DFT results

A neutral N vacancy in ScHf4N4 [I4/m] (N-rich) was studied in DFT (r2SCAN), where its formation enthalpy equals 3.95 eV.
Within DFT (r2SCAN), LaPd3Si2 [C2/m] is found to have a net spin moment of 0.00 μB/atom.
Within DFT (r2SCAN), the (121) orthorhombic YNiO3 surface (remark: on (121), next to Ni and O) is found to have an energy of dissociatively adsorbed H2 with adjacent fragments, using the r²SCAN functional of -1.72 eV.
Within r2SCAN+rVV10, the (211) C1 In32 P31 surface [P-43m] is found to have a surface formation energy of 1.03 J m-2.
F2 O2 Sr2 [C2/m] was studied in hybrid DFT (HSE06), where its computed minimum direct energy gap equals 5.84 eV and its computed electronic band gap Eg with SOC included equals 5.47 eV.
In11 S36 Sb1 Y12 [Pm] was studied in HSE06+D3, where its computed electronic band gap Eg with SOC included equals 2.06 eV, its calculated density equals 3.79 g/cc and its E_hull (compound itself excluded from the hull) equals 138 meV atom⁻¹.
the (10-2) Bi1 Gd3 O3 surface [C2/m] was studied in DFT (r2SCAN), where its surface formation energy equals 0.76 J m-2.
Within hybrid DFT (HSE06), Cu2 Si1 Te3 [Imm2] is found to have a computed band gap Eg of 0.05 eV.
An aluminum interstitial in Bi1 In3 S4 [Cc] was studied in the study of a defect in DD-RSH-CAM (in r2SCAN+rVV10's lattice), where its min(ET − EV, EC − ET) for the deepest defect level in DD-RSH-CAM equals 0.17 eV.
the (110) Ag2 In2 Se3 Te1 surface [C2] was studied in r2SCAN+rVV10, where its surface formation energy equals 0.44 J m-2.
Within DFT (r2SCAN), the (001) surface of CoGa7Si8O28 [P1] (remark: may be polar) is found to have a surface formation energy of 1.50 J m-2.
NdMn4Si2 [Cmmm] was studied in DFT (r2SCAN), where its bulk modulus B0 equals 83 GPa.
Within DFT (r2SCAN), the (111) surface of SrMg16Al12 [I-43m] is found to have a surface formation energy of 0.84 J m-2.
Within DD-r2SCANH with spin-orbit coupling, Cu1 In2 Na1 Te4 [I-4] is found to have a computed band gap Eg of 1.19 eV.
kappa-phase Zr9Mo4O3 was studied in DFT (r2SCAN), where its elongation of the equilibrium crystal shape equals 1.21, its equilibrium crystal shape (ECS) flatness equals 1, its surface area fraction of the dominant form on the equilibrium crystal shape equals 47 %, its area-weighted mean surface energy from the Wulff construction equals 1.926 J m-2, its formation energy of a 5 nm nanoparticle equals -0.910 eV atom⁻¹ and its sphericity (Wulff construction) equals 0.93.
The (31-1) surface of Ti5Al2 [C2/m] was studied in DFT (r2SCAN), where its surface formation energy equals 1.90 J m-2.
The (103) surface of Dy3SiS2 [Immm] was studied in DFT (r2SCAN) (remark: on (103), with the saddle 0.02 eV below the gas), where its r2SCAN activation energy for NH3 dissociation from the gas phase equals 0.00 eV.
Ca4 O12 Ti1 Zr3 [I4mm] was studied in hybrid DFT (HSE06), where its computed band gap Eg equals 4.77 eV.
Ba3CrO6 [R-3] was studied in DFT-PBEsol, where its computed band gap Eg equals 0.61 eV.
Mg7NiMo16O32 [C2] was studied in r2SCAN+U, where its largest atomic magnetic moment equals 1.75 μ_B and its energy of the lowest non-ferromagnetic order relative to the ferromagnetic state equals -212 meV per magnetic atom.
Within DFT-PBEsol, the (310) A15 V3As surface is found to have a surface formation energy of 2.66 J m-2.
B1 CaTe was studied in a fit to the RPA's screening (on r2SCAN's bands), where its screening parameter μ equals 1.20 Å⁻¹.
Within r2SCAN+U, scaled to measurement, hexagonal RbMgF3 is found to have an Eem(Mn²⁺) from r²SCAN+U of 2.12 eV.
Within the study of a defect (r2SCAN, against HSE06's band edges), a chlorine interstitial in G-La2Si2O7 is found to have a defect formation enthalpy at mid-gap EF under the growth conditions most favourable to the defect of 1.07 eV and a Cl_i formation energy (EF at midgap, elemental Cl reference) of -0.13 eV.
Mg4 Si4 Sr3 [Immm] was studied in OFR2, where its net spin moment equals 0.00 μB/atom.
Within r2SCAN+rVV10, Hg1 In2 Se3 [C2/m] is found to have a formation enthalpy of -0.50 eV atom⁻¹.
Within r2SCAN+U+rVV10, Mn3 O6 W1 [R3] is found to have a net spin moment of 0.50 μB/atom.
Within G0W0 from r2SCAN, Al1 I4 Na1 [Pnma] is found to have a computed Eg^G₀W₀ of 5.80 eV.
Within r2SCAN+rVV10, As1 Sc3 Se2 [Immm] (remark: 91% if the elements aren't told apart) is found to have a surface area fraction of the dominant form on the equilibrium crystal shape of 57 %.
Ga2VO4 [Imma] (element: V) was studied in PBEsol+U+V, where its average linear-response Hubbard U equals 6.34 eV, its average metal–ligand intersite Hubbard V from linear response equals 0.83 eV and its fraction of d character at the top of the valence band in PBEsol+U+V equals 75 %.
Within G0W0 with spin-orbit coupling, Cl5 K2 N1 O1 Ru1 [Pnma] is found to have a computed band gap Eg of 4.28 eV.
Within a fit to the RPA's screening (on r2SCAN's bands), As1 O4 Sb1 [P21/m] is found to have a screening parameter μ of 1.31 Å⁻¹.